First-principles data

crystal & space group & functional & magnitude of C$_{Q}$(O) [MHz] & position of the highest-frequency peak in the oxygen NQR spectrum [MHz] & main component V$_{zz}$ of the EFG tensor at H [×10²¹ V/m²] & quadrupole asymmetry parameter for hydrogen & magnitude of C$_{Q}$(H) [MHz] & position of the highest-frequency peak in the hydrogen NQR spectrum [MHz] \\
\hline
orthorhombic Sr(OH)At & Pnma & DFT-r2SCAN & 8.10 & 2.43 & 4.47 & 0.01 & 0.309 & 0.232 \\